Simulation summary

crystal  system  method  remark  ¹⁷O NMR quadrupolar coupling parameter C_Q [MHz]
amorphous InGaZnO4 of low density (5.53 g/cm³)  O atom (bonded to 1 Ga and 2 Zn; 3.21 Å from the defect) at an O vacancy holding one H (charge -1; as H on metal; the missing O was bonded to 2 In and 1 Ga; nearest metals In at 1.9 Å, Ga at 1.9 Å, In at 2.1 Å, Zn at 3.9 Å and Zn at 3.9 Å)  LAK on r2SCAN geometries  such values missed their lab check; a learned potential made the glass; metals trap two of the electrons, and in HSE06 such forms are almost never as stable as charge +1  -4.19